rigid-ion Morse (force field) predicts that 9R-BaGeO$_{3}$ has a bulk modulus of 132 GPa.
PBE gives a free-standing 2D crystal of CoSb$_{2}$S$_{4}$ a mean nearest-neighbour distance of 2.542 Å, a thickness between the outermost atoms of 9.012 Å, an a-axis length of 3.741 Å and an average nearest-neighbor distance at the 3-coordinate S site of 2.526 Å.
PET-MAD-S 1.6 (machine-learned potential) predicts that Y2Sc3N5 (C2/m) (-1.5% biaxial strain in the (001) plane) has a cell volume per atom of 12.4 Å³/atom.
HSE06+D3(BJ) predicts that GeSiN2O (Cm) (remark: doubtful: it includes the strain energy of another functional's geometry) has an E − E(P21 ordering) of 1.123 meV atom⁻¹.